Computed values

formula & system & theory & remark & q(EF = E_VBM), Si [e] & equilibrium defect charge for the Fermi level at EC of Si [e] \\
\hline
interstitial H near the interface of SiO2 on Si(110) & 5.2 Å into the amorphous SiO2 from interface 2, bonded to 1 O at charge +1, bonded to 1 Si at charge -1 & TASK & one site in one model; shallow levels aren't counted; its depth differs with its charge & 1 & -1 \\